NiGe in No. 198 by vdW-DF-cx (remark: without LO-TO splitting) -> highest optical phonon frequency at Γ 259 cm^-1